SOGGA run on Ba3FeSn2O9 in P-3m1, neutral O interstitial, 30-atom cell, from the pure elements (remark: doubtful: it includes the strain energy of another functional's geometry) finished: formation energy = 1.11 eV